compound	space group	theory	ρ × λ (worst axis) [×10⁻¹⁶ Ω m²]
Sr2Pd3Zn6	P-62m	r2SCAN meta-GGA	15.1